DFT results

OH-terminated amorphous SiO2 (4.1 OH nm⁻²), band of the Si-O stretch of O bonded to Mo and Si (the lower in wavenumber of 2 such; one mode per cell) at the reacting site before the step O-H* + (O)2MoCl3* → (O)3MoCl2* + HCl (earlier: MoCl5 binds at O-H and loses Cl as HCl, then the grafted group loses Cl as HCl to another O-H), 1.5 nm² cell; rev-vdW-DF2 (remark: such values missed their lab check in r2SCAN+rVV10; one small patch, and a learned potential made the glass; less sure, as it couples to atoms that were held); harmonic frequency ω 805 cm⁻¹
V_O near the interface of SiO2 on Si0.75Ge0.25(001), Si0.75Ge0.25 lattice-matched in plane to Si, 5.7 Å into the amorphous SiO2 from interface 1, total charge 0, reaction: Si-Si + HCl → Si-Cl + H-Si; r2SCAN meta-GGA (remark: one path at one site in one model; an end point may not be fully relaxed; may include a change elsewhere in the stack; more than one step, with one saddle converged; the reactants have a lower arrangement; not checked against measurements); Ea,fwd 1.31 eV
AlSb in F-43m, Si on Al's site at the Al core of the 30° Shockley partial, Burgers vector 1/6⟨112⟩, line along ⟨110⟩, glide plane (111), core structure: glide set, with its core atoms paired along the line, one defect per 17.5 Å of line; dielectric-dependent r²SCAN hybrid on r²SCAN geometries (remark: the same calculation in r2SCAN missed its lab check in Si; includes the potential of a charged line, which depends on the cell); dislocation binding energy of the defect with charge +1, positive if attractive 0.88 eV
amorphous Ga-Zn oxide (Ga:Zn = 1:1), Ga atom (bonded to 5 O; 3.86 Å from the defect) at an O vacancy (charge 0; the missing O was bonded to 1 Ga and 3 Zn; nearest metals Zn at 1.4 Å, Zn at 1.8 Å, Zn at 2.1 Å, Ga at 2.2 Å and Ga at 3.5 Å); LAK on r²SCAN geometries (remark: such values missed their lab check; a learned potential made the glass); ⁷¹Ga C_Q -22.2 MHz
amorphous In-Ga-Zn-O (In:Ga:Zn = 1:3:6), O atom (bonded to 1 Ga and 2 Zn; 1.96 Å from the defect) at interstitial H (charge -1; as a hydroxyl; nearest metals Zn at 2.2 Å, Zn at 2.4 Å, Ga at 2.4 Å, Zn at 2.7 Å and Zn at 2.8 Å); r2SCAN meta-GGA (remark: not checked against measurements; a learned potential made the glass; metals trap two of the electrons, and in HSE06 such forms are almost never as stable as charge +1; includes a lasting rearrangement of the glass; without the cell's charged background, about 0.2 eV higher per unit of positive charge; with the core hole its sign may differ); initial-state O 1s core-level binding energy shift relative to the O average in the defect-free film -0.41 eV; initial-state O 1s core-level shift (CLS) from the same atom's binding energy in the pristine structure 0.14 eV
amorphous Ga-Zn-O with Ga:Zn = 1:2, Ga atom (with a share of the trapped electrons; neighbours O at 1.87, 1.91 and 1.93 Å; nearest metal Zn at 2.51 Å; 1.66 Å from the defect) at an O vacancy (charge 0; the missing O was bonded to 1 Ga and 3 Zn; nearest metals Zn at 1.4 Å, Ga at 1.7 Å, Zn at 1.9 Å, Zn at 2.4 Å and Zn at 3.4 Å); LAK on r²SCAN geometries (remark: such values missed their lab check; a learned potential made the glass); ⁷¹Ga C_Q -16.3 MHz; quadrupolar asymmetry 0.51
bare a-Al2O3 surface, O atom (in C2H3O2; bonded to C, and to Al of the surface) of reacted acetic acid (split into C2H3O2 (on Al) and H (on O)), coverage 0.90 per nm²; PBEsol ΔSCF on r²SCAN+rVV10 geometries (remark: not checked against measurements; one small patch, and a learned potential made the glass; other products may be lower); O 1s BE shift (reference: O attached to C in AcOH vapor) -0.19 eV
hexagonal boron nitride, N-on-B antisite defect next to the H interstitial (N_{B}–H_{i}), at the measured lattice, charge -2, spin 1/2, about C1 symmetry, nucleus: B with 3 N at 1.43 to 1.44 Å, 2.39 Å from the atom with the most spin; r²SCAN on HSE06 geometries; boron-11 quadrupole coupling constant (QCC) 4.10 MHz; spin density integrated over the atom's Voronoi cell 0.023 electrons
free-standing (100) slab of tetragonal (P42/nmc) Hf0.5Zr0.5O2 with 8 cation layers, indexed on a 3.6 × 3.6 × 5.2 Å cell, Hf and Zr in alternate planes, with 1 × (O added as a peroxide) on each face per 37 Å² cell; HSE06 on r²SCAN+rVV10 geometries (remark: not checked against measurements; it may have no barrier to the lower form; only metastable); surface energy (mean of both faces, relative to the crystal and free O2 at 0 K) 1.64 J/m2; excess energy over the bulk monoclinic (P21/c) polymorph and free O2 molecules at 0 K 597.4 meV per cation; absolute vacuum-level difference between the two surfaces 0.03 eV
atomic Cl adsorbed on Ni/Si-terminated NiSi(111) precovered with 1.3 iPr-amd per nm², 1.54 nm² cell, iPr-amd: N,N'-diisopropylacetamidinate; r²SCAN+rVV10//rev-vdW-DF2 (remark: the same calculation in rev-vdW-DF2 missed its lab check on clean surfaces; the clean surface's cell may differ in width); change in adsorption energy relative to the clean surface (positive = weaker binding) -0.05 eV
Sc on Hf's site near the interface of monoclinic HfO2(001) on amorphous SiO2, 1.1 Å into the monoclinic HfO2 from interface 2, at a site bonded to 7 O; TASK (remark: one site in one model; involves a charge at which the stack's own anions bond to each other; the same calculation in HSE06 missed its lab check); effective correlation energy U_eff at charge state 0 0.26 eV
amorphous In-Ga-O with In:Ga = 2:1, In atom (bonded to 6 O; to 5 O without the defect; 3.63 Å from the defect) at an O vacancy (charge +2; the missing O was bonded to 4 In; nearest metals In at 2.2 Å, In at 2.3 Å, In at 2.3 Å, In at 2.5 Å and In at 3.6 Å); LAK on r²SCAN geometries (remark: such values missed their lab check, which had only other elements; a learned potential made the glass); C_Q (e²qQ/h) of ¹¹⁵In 210 MHz
N2H4(ads) → NH2NH(ads) + H(ads) on Ru(0001) with 2.0 nm⁻² of preadsorbed trimethylenemethane, 1.02 nm² cell, tmm: trimethylenemethane; harmonic transition-state theory on RPBE//rev-vdW-DF2; 200 °C forward rate constant, log10(k/s⁻¹) 6.4; 300 °C forward rate constant, log10(k/s⁻¹) 7.6; 400 °C forward rate constant, log10(k/s⁻¹) 8.4; 300 °C reverse rate constant per site at unit coverages, log10(k/s⁻¹) 0.3
gallium(III) antimonide in F-43m, Ge_Sb at the Sb core of the 90° Shockley partial dislocation, Burgers vector 1/6⟨112⟩, line along ⟨110⟩, glide plane (111), core structure: glide set, with the double-period reconstruction, one defect per 17.3 Å of line; dielectric-dependent r²SCAN hybrid on r²SCAN geometries (remark: the same calculation in r2SCAN missed its lab check in Si; includes the potential of a charged line, which depends on the cell; an electronic state is unsure); dislocation binding energy of the defect with charge -1, positive if attractive 0.44 eV
gaseous Ni(tmeda)(C2H5)Cl, tmeda: tetramethylethylenediamine; ωB97M-V//ωB97X-D3(BJ) (remark: a ground state's spin is unsure); lowest-energy spin multiplicity 3
A-type lanthanum sesquioxide, substitutional C impurity at the O site (C_{O}), net spin 0 μB at charge +6 and 1 μB at charge +5, in a metastable form at charge +6; DD-r²SCAN (remark: one charge is never the lowest (negative U); an unsure charge correction; such values missed their lab check); Franck–Condon shift dFC in charge state +6, from the geometry of charge state +5 2.32 eV; mean number of phonons emitted (Huang–Rhys factor) on relaxing in charge state +6 from the charge +5 geometry 54; effective phonon energy ħΩ in charge state +6, along the +6/+5 configuration coordinate 41 meV; Franck–Condon shift dFC in charge state +5, from the geometry of charge state +6 1.66 eV; mean number of phonons emitted (Huang–Rhys factor) on relaxing in charge state +5 from the charge +6 geometry 37; effective phonon energy ħΩ in charge state +5, along the +6/+5 configuration coordinate 43 meV
Al/H co-substituted polar orthorhombic HfO2, Al at 3.12% of the cation sublattice and H at 1.56% of the anion sublattice, stress-free, one quasi-random Hf31AlO63H cell, lowest unconstrained path found for polarization reversal in 32 formula units; r2SCAN meta-GGA (remark: not checked against measurements); ΔEsw (switching barrier) 65.4 meV per formula unit
Ti diffusion along the bcc W Σ3[1-10](112) STGB; DFT (PBEsol) (remark: the same calculation in r2SCAN missed its lab check); activation energy for diffusion along [1-10] (including any defect formation energy) 4.77 eV; activation energy for diffusion along [11-1] (including any defect formation energy) 4.68 eV; activation energy in the easiest direction minus the bulk value -0.61 eV; ΔQ + E_seg for the direction of lowest activation energy, with ΔQ = Qgb − Q_bulk -0.47 eV
tantalum disilicide in P6_222, Sc diffusion via vacancies, on Ta's site, paired with a vacancy of Ta; PBEsol on r²SCAN geometries (remark: not checked against measurements; an upper bound; activation energies built on it missed their lab check); migration energy along [001] 5.74 eV; upper limit on the migration energy for diffusion in all three dimensions 5.75 eV; highest transition-state energy among the impurity hops, referenced to the ground-state impurity–vacancy complex 5.74 eV
zircon-type ZrSiO4, substitutional F impurity at the O site next to a Si vacancy (F_{O}–V_{Si}), in its lowest form at each charge; DD-r²SCAN (remark: the supercell may bias an open shell's anisotropy; not checked against measurements); slope of the defect formation energy versus biaxial strain in the (001) plane (tensile positive) for charge state 0 -66 meV/%; strain derivative of the defect formation energy for uniaxial stress along [100] (tensile strain positive), charge state 0, minimum over defect orientations -71 meV/%; highest slope of formation energy vs. tensile strain among defect orientations, uniaxial stress along [100], charge 0 8 meV/%
an extra Ta atom in amorphous SiO2, charge +3, Fermi level at mid-gap, mean over cells' lowest sites; PBEsol on r²SCAN geometries (remark: not checked against measurements; a learned potential made the glass); dissolution energy relative to bulk Ta 6.28 eV; solution energy relative to an isolated Ta atom -2.66 eV
4H-carborundum, substitutional Mg impurity at the Si site next to the F interstitial (Mg_{Si}–F_{i}), 4H polytype, charge -1, on the Si site with 4 C at 1.88 to 1.89 Å; r2SCAN meta-GGA (remark: such values missed their lab check); initial-state C 1s core-level binding-energy shift relative to the perfect crystal, averaged over 2 atoms 2.2 Å from the defect center -1.82 eV; C 1s binding energy shift from the defect-free crystal in the initial-state approximation, for one atom 2.3 Å from the defect centre (lower value of 2 site types at this distance) -1.66 eV; C 1s BE shift vs. defect-free bulk in the initial-state approximation (single atom 2.3 Å from the defect centre, higher-valued of 2 environments at this distance) 1.37 eV; initial-state Si 2p core-level binding energy shift relative to the pristine crystal for an atom 2.9 Å from the defect center -0.63 eV; average initial-state Si 2p core-level shift (CLS, binding-energy scale) from pristine bulk for 2 atoms in the shell 3.1 Å from the defect center, lower in value of the shell's 2 environments -0.64 eV; Si 2p BE shift vs. defect-free bulk in the initial-state approximation (single atom 3.1 Å from the defect centre, higher-valued of 2 environments at this distance) -0.25 eV
carbon in Fd-3m, Au at a substitutional site (Au_{C}), charge +2, spin 1/2, about C3v symmetry, nucleus: C with 3 C at 1.50 Å and 1 Au at 1.89 Å, with the most spin; PBEsol on HSE06 geometries; ¹³C Fermi contact term a 38.9 MHz; axial component b of the carbon-13 hyperfine tensor (A∥ = a + 2b) 44.3 MHz; spin density integrated over the atom's Voronoi cell 0.349 electrons
reaction Si2H6* → 2 SiH3* on Co/Si-terminated CoSi(100) precovered with 13.7 Si per nm², 1.17 nm² cell; RPBE//rev-vdW-DF2 (remark: it binds differently on the clean surface); difference in gas-referenced transition-state energy between the covered and clean surfaces (covered − clean) 2.13 eV